First-principles data

MoB3 (R-3m), +2.4% biaxial strain in the (0001) plane, other dimensions held by LDA (VWN) => density of electronic states g(E) within roughly 0.2 eV on either side of the Fermi level 0.124 states/eV per atom